Simulation summary

Within DFT-PBEsol, Ni3 Pd1 Pt4 [I4/mmm, #139] (+1% biaxial strain in the (110) plane) is found to have a lattice constant a of 3.812 Å, a lattice constant c of 14.87 Å, a density of 16.33 g/cm³, a mean distance to the nearest neighbour of 2.621 Å, a shortest distance from Pd to its first shell of neighbours of 2.671 Å and a longest distance from Pd to its first shell of neighbours of 2.723 Å.
Within PET-MAD-S 1.6 (machine-learned potential), Ga1 Hf2 O6 Rb1 [P4/mmm, #123] is found to have a volume of 14.5 Å³ per atom.
Rh [Fm-3m, #225] (+1% biaxial strain in the (110) plane) was studied in TPSS, where its density of states within about 0.2 eV of the Fermi level equals 1.355 states/eV per atom, its mean Fermi velocity equals 5.905 10⁵ m/s, its energy relative to the unstrained cell equals 5.099 meV/atom and its mean in-plane stress, positive in tension equals 5.812 GPa.
Cl1 N1 Sr2 [R-3m, #166] was studied in HSE06@PBE, where its calculated smallest direct gap equals 3.061 eV.